Calculated properties

According to r2SCAN on r2SCAN+rVV10 geometries, a vacancy of N at the 180° domain wall on (10-10) in wurtzite AlN (the zigzag inversion boundary IDB*, charge +1, one defect per 93 Å² of wall, wall moving held flat) (remark: not checked against measurements; uncorrected for its images' field, which can attract the wall) has a barrier for the wall to step through the defect (easier direction) of 2.679 eV, a barrier for the wall to step through the defect (harder direction) of 2.935 eV, a highest overall climb for the wall to pass the defect (easier direction) of 3.343 eV and a highest overall climb for the wall to pass the defect (harder direction) of 3.355 eV.
At the r2SCAN meta-GGA level, oxygen trapped by the aluminum vacancy in intermetallic Ru2Al3 (space group I4/mmm) (the lowest of the inequivalent Al sites, O next to 4 Al and 1 Ru, one Ru atom moved from its own site to a site of Al) (remark: rough, from a coarse k-mesh) shows a relaxation volume of 1.2 Å³.
According to scalar-relativistic r2SCAN, the lutetium–osmium neutral-atom pair in isolation (Φ = V/V_C, with V_C the bare-nucleus Coulomb repulsion, lowest electronic state found) (remark: not checked against measurements; lacks spin-orbit coupling, which matters here) has a screening function (1.8 Å apart) of -2.17e-06 and a screening function (2 Å apart) of -8.04e-05.
At the DFT-LDA level, AlN (wurtzite), Ca content 8.33% and Si content 8.33% of cation sites ((0001) thin film under +2% biaxial strain, one quasirandom Al40Ca4Si4N48 supercell, monodomain state) (remark: the same calculation in r2SCAN+rVV10 missed its lab check) shows a piezoelectric constant d33,f of a clamped film (along its normal) of 7.69 pm/V.
At the r2SCAN+rVV10 level, a shorted capacitor of polar (Pca21) Hf0.5Zr0.5O2 (001) between Ti-ended TiN(111) electrodes (8 cation planes thick, ordered alloy, rock-salt TiN strained to fit the film, abrupt single-domain model, polarization counted from cubic fluorite, with 1/6 O added for each outermost cation at its top interface, polarized toward the top interface) (remark: not checked against measurements; sensitive to spin) shows an out-of-plane electric field in the film (negative if it opposes the polarization) of -0.2 MV/cm.
According to rev-vdW-DF2, CH2C(C)C(C)CH2 on Ru(0001) has a net Bader charge on the adsorbate of -1.11 e, a work function change on adsorption (one adsorbate per 1.02 nm²) of -0.57 eV and a highest harmonic wavenumber of the adsorbate of 3117 cm-1.
At the rev-vdW-DF2 level, a bilayer of GaSe-type Ga2SSe (Se-Ga-Ga-S from the bottom) on H-MoTe2 in AbA CbbC stacking (bottom-up stacking notation, uppercase anions, strained into a commensurate 1×1 cell) (remark: not checked against measurements) shows a valence band maximum relative to the vacuum above of -5.392 eV and a conduction band minimum relative to the vacuum above of -4.432 eV.
At the r2SCAN with HSE06 band edges + a polaron self-interaction correction level, the point defect Be_{Al} in corundum (aluminum(III) oxide) (remark: such peaks were too low in GaN; this method missed its lab check on levels) shows an emission peak if radiative (electron capture at charge 0) of 4.55 eV.
At the r2SCAN on HSE06 geometries level, the (O_{i} + O_{i}) complex in monoclinic hafnium(IV) oxide (space group P2_1/c) (charge -1, spin 1/2, about C1 symmetry, nucleus: Hf with 8 O at 2.05 to 2.33 Å, 2.16 Å from the atom with the most spin) (remark: this charge is never the stable one) shows a net spin on the atom (in its Voronoi cell) of -0.012 electrons.
At the rev-vdW-DF2 level, the reaction MoO2Cl2* + SiCl3* → MoO2Cl* + SiCl4* on Mo/Si-terminated tetragonal MoSi2(110) shows a Mo-Cl distance in the transition state (breaking bond) of 3.67 Å, a Cl-Si distance in the transition state (forming bond) of 3.26 Å, a magnitude of the transition state's imaginary frequency (rigid slab) of 46 cm-1, a net Bader charge on the adsorbate in the transition state of -1.86 e and a zero-point correction to the forward barrier of -0.01 eV.
At the r2SCAN meta-GGA level, the (C_{i} + Te_{Si}) complex in Si (elemental silicon) (charge +2, C1 symmetry, local vibrational mode: the highest of 5, mainly a stretch of Si-C) shows a share of the mode's kinetic energy (on the defect's C) of 0.75, a share of the mode's kinetic energy (on a Si 1.80 Å from the defect's C) of 0.21, a share of the mode's kinetic energy (on a Si 1.91 Å from the defect's C) of 0.03 and an angle of the motion from a ⟨110⟩ direction (for the defect's C) of 20 degrees.
At the r2SCAN+rVV10 level, a-TiO2(101) (a = anatase), initially bare, with 3.4 O per nm² each replaced by 2 Br (surface unit cell of 1.16 nm²) shows a highest occupied level of the slab's upper half (relative to vacuum) of -7.51 eV and a lowest unoccupied level of the slab's upper half (relative to vacuum) of -6.04 eV.
At the binary-encounter-Bethe (BEB) theory on Hartree-Fock orbitals with an ωB97M-V threshold level, gaseous TaCl2(OMe) (name: dichloro(methoxo)tantalum) (remark: not checked against measurements; Hartree-Fock's electronic state may differ from DFT's; spin-contaminated) shows a peak total electron-impact ionization cross section of 15.2 Å² and an electron energy at the peak of the ionization cross section of 72 eV.
At the scalar-relativistic r2SCAN level, the tin–osmium neutral-atom pair in isolation (collision: head-on, energy: CM frame, electronic state: lowest found) (remark: not checked against measurements) shows a distance of closest approach (at 300 eV) of 0.995 Å, a distance of closest approach (at 1000 eV) of 0.748 Å and a distance of closest approach (at 3000 eV) of 0.551 Å.
According to LAK on r2SCAN geometries, Si3Ge (P-4m2) with a substitutional Al concentration of 3.8×10²⁰/cm³ (3.12% of Ge lattice sites) (neutral dopants arranged periodically in an ordered alloy, fixed undoped r2SCAN cell, without spin-orbit interaction) (remark: not checked against measurements) has a band velocity relative to the undoped band's (corrected for the array's band folding, at the Fermi surface) of 0.96, a spectral weight kept by the unfolded band (at the Fermi surface) of 90 %, a share of the band on Al (at the Fermi surface) of 2.6 % and a share of the band on the replaced atom before doping (at the Fermi surface) of 1.1 %.
According to ωB97M-V//ωB97X-D3(BJ), the gas-phase dissociation WO2(OiPr)2⁻ → WO(OiPr)2⁻ + O (remark: not checked against measurements) has a dissociation energy at 0 K of 7.27 eV.
At the HSE06 on r2SCAN+rVV10 geometries level, Ga-doped rutile TiO2 with 2 Ga replacing Ti and 2 interstitial Li per 8 formula units (space group C2, fully optimized lattice, most stable atomic arrangement found) (remark: not checked against measurements; functionals give different forms of the rutile cell) shows a calculated band gap of 4.27 eV.
According to HSE06 on r2SCAN+rVV10 geometries, an isolated ZnO(0001) slab of 4 cation planes built from the P6_3mc wurtzite phase (2×2 cell, with 1 × (O²⁻ added on the positive face and O²⁻ taken off on the negative face) per 36 Å² cell) (remark: not checked against measurements; rough, as the bare film leaves this phase) has an energy change from the bare film (per pair of charges put on the faces, negative if favorable) of 1.402 eV.
At the r2SCAN meta-GGA level, brittle cleavage along a (111) sheet of Ti solutes occupying Al lattice sites in Al (aluminium) (space group Fm-3m) (1 Ti per 4 primitive in-plane unit cells (planar density 3.63 × 10¹⁴ cm⁻²), electrically neutral cell, fracture plane between layers initially 2.30 Å apart) (remark: this method missed its lab check) shows a change in the relaxed work of separation per Ti atom (its segregation energy from the crystal to the new surface, negative if it embrittles) of 0.31 eV and a relative change in the relaxed work of separation (from the pure crystal's) of 9.7 %.
At the r2SCAN ΔSCF level, the point defect N_{i} in GaN (gallium mononitride) (charge -1, atom: Ga with 4 N at 1.82 to 1.96 Å, 2.8 Å from the defect) (remark: such values missed their lab check, which had only other elements) shows a core-level Ga 2p binding-energy shift (relative to the perfect crystal) of -0.92 eV, an initial-state part of the Ga 2p shift (relative to the perfect crystal) of -0.85 eV and a final-state (screening) part of the Ga 2p shift (relative to the perfect crystal) of -0.07 eV.
According to CCSD(T)//ωB97X-D3(BJ), the unimolecular decomposition of SiOFBr(g) to SiOBr(g) and F(g) (remark: not checked against measurements) has a bond dissociation energy at 0 K of 6.09 eV.
At the RPBE ΔSCF on r2SCAN+rVV10 geometries level, an N atom (bonded to 2 C and Hf) of intact adsorbed HfCp(NMe2)3 on bare (001) surface of C54-TiSi2 (adsorbed at a surface density of 0.64 × 10¹⁴ per cm²) (remark: not checked against measurements; the thin slab distorts; the surface is metastable, as it has a lower form; partly dissociated, with a bond stretched by over 18%; the hole is probably overscreened in this small cell; a charge-transfer final state, so the main line may lie higher) shows a core-level N 1s binding-energy shift (relative to N bonded to 2 C and Hf in gaseous HfCp(NMe2)3, after adding the adsorbate-free surface's work function) of -1.16 eV.
According to r2SCAN meta-GGA, ZrO2:Al,Ge (P21/c monoclinic), Al on 12.5% and Ge on 6.25% of cation sites, compensating vacancies on 3.12% of O sites (cell and ions relaxed to zero stress, single Zr26Al4Ge2O62 SQS cell) (remark: not checked against measurements) has a mean optical permittivity of 4.56.
At the DFT (PBEsol) level, polar orthorhombic (Pca21) HfO2 with Ba on 6.25% of the cation sites and compensating vacancies on 3.12% of the O sites ((001) thin film under +2% epitaxial strain, equal biaxial, one Hf30Ba2O62 SQS supercell, single-domain, Cartesian 1 along the longest lattice vector of the polar cell, 3 along +P with fluorite as the zero of polarization) (remark: not checked against measurements) shows an elastic constant C11 of 219 GPa, an elastic constant C22 of 293 GPa, an elastic constant C33 of 302 GPa, an elastic constant C23 of 83 GPa, an elastic constant C13 of 60 GPa and an elastic constant C12 of 54 GPa.